UCu$_{5}$In intermetallic (Pnma), H$_\text{i}$ | r2SCAN meta-GGA | binding energy for single-H insertion -0.03 eV | change in cell volume induced by one extra hydrogen atom 3.0 Å3 | change in total magnetic moment of the cell on adding one H atom 0.10 μ_B
Ge2Te3 (R-3m), (0001) surface | r2SCAN+rVV10 | E$_{vac}$ − E$_{F}$ 4.99 eV